Computed values

Calculations on Ag1 Al3 Cu1 Ir1 (P2/m, No. 10) with PBEsol yield a volume of 16.8 Å^3/atom. With MS2, we obtain for Ge1 Si4 Sn1 (I4̄m2, No. 119) a formation energy from the elements of 0.11 eV/atom. With LDA, we obtain for ordered WVS₀.₅Se₃.₅ (P3m1, No. 156) a density of states N(E) averaged over approximately E_F ± 0.4 eV of 0.331 states/eV per atom, a spin polarization P close to the Fermi level of -14.04 % and a maximum local spin moment of 0.803 μ_B. Calculations on Ag1 Au1 In2 Zr8 (C2/m, No. 12) (+1% (001) biaxial strain) with PET-MAD-S 1.6 (machine-learned potential) (remark: doubtful: it relaxed to a cell whose proportions differ from the given one's by over 8%) yield a volume of 21.6 Å^3/atom. With HISS, we obtain for NbIr3 (Pm-3m) a density of states N(E) averaged over approximately E_F ± 0.4 eV of 0.220 states/eV per atom. With HSE06+D3, we obtain for ordered RhClI₁.₅Br₀.₅ (P1, No. 1) a highest phonon frequency at q = 0 for the cell used in the calculation of 299.3 cm-1 and a mixing energy relative to RhClI₂ and RhClBr₂ in the C2/m structure of 2.759 meV per atom. Calculations on 4H-Ge (under uniaxial strain of -0.8% in the [112̄0] direction) with WC yield a calculated band-gap energy of 0.00 eV. Calculations on Ag1 Pd1 Zr1 (I4mm, No. 107) with r2SCAN yield a volume of 18.0 Å^3/atom. Calculations on Ba1 Cu1 Ga1 Pd1 (R3m, No. 160) (+3% (0001) biaxial strain) with r2SCAN yield a volume of 24.4 Å^3/atom. With AM05, we obtain for Na2LiSbSe4 (I-4) a hole effective mass (harmonic mean over directions) of 1.324 m_0. With PBEsol+SOC, we obtain for Mn2SnO4 (Cmmm) (remark: doubtful) a hole effective mass (harmonic mean over directions) of 1.001 m_0. Calculations on Hg1 P2 (Pna2₁, No. 33) (under uniaxial strain of +0.75% in the [001] direction) with r2SCAN yield a volume of 23.1 Å^3/atom.